According to DFT-LDA, polar orthorhombic (Pca21) Hf0.75Zr0.25O2 with uncompensated vacancies on 4.69% of the O sites (stress-free, one quasi-random Hf24Zr8O61 cell, single domain, axis 1 the long one and 3 along the polarization as counted from fluorite) (remark: not checked against measurements) has a piezoelectric tensor component d33 of -4.5 pm/V, a piezoelectric tensor component d31 of -0.1 pm/V, a piezoelectric tensor component d32 of -1.9 pm/V, a piezoelectric tensor component d15 of -1.1 pm/V, a piezoelectric tensor component d24 of 8.0 pm/V and a d33,f with in-plane substrate clamping, along c of -5.29 pm/V.

According to HSE06 hybrid DFT, w-AlN:Er with Er at 4.17% of cation sites (stress-free, one quasi-random Al46Er2N48 cell, single domain) (remark: the same calculation in r2SCAN+rVV10 missed its lab check) has a piezoelectric tensor component d33 of 6.2 pm/V, a piezoelectric tensor component d31 of -2.5 pm/V, a piezoelectric tensor component d15 of -2.9 pm/V and a d33,f with in-plane substrate clamping, along c of 4.53 pm/V.

According to r²SCAN+rVV10, polar orthorhombic (Pca21) ZrO2 with Ga on 3.12% of the cation sites and Nb on 3.12% of the cation sites (stress-free, one quasi-random Zr30GaNbO64 cell, single domain, axis 1 the long one and 3 along the polarization as counted from fluorite) (remark: not checked against measurements) has a piezoelectric tensor component d33 of -2.6 pm/V, a piezoelectric tensor component d31 of -4.2 pm/V, a piezoelectric tensor component d32 of -3.4 pm/V, a piezoelectric tensor component d15 of -3.9 pm/V, a piezoelectric tensor component d24 of 9.7 pm/V and a d33,f with in-plane substrate clamping, along c of -4.81 pm/V.

At the r2SCAN meta-GGA level, polar ZrO2 (Pca2_1, No. 29) with 12.5% Y occupancy of the cation positions, the dopants grouped on adjoining sites and 3.12% of the O positions left empty to compensate (stress-free, Zr28Y4O62 cell, single domain, axis 1 the long one and 3 along the polarization as counted from fluorite) (remark: not checked against measurements; the polar phase is strongly distorted) shows a piezoelectric tensor component d33 of 1.2 pm/V, a piezoelectric tensor component d31 of -0.9 pm/V, a piezoelectric tensor component d32 of -2.8 pm/V, a piezoelectric tensor component d15 of 2.0 pm/V, a piezoelectric tensor component d24 of 12.9 pm/V and a d33,f with in-plane substrate clamping, along c of -0.05 pm/V.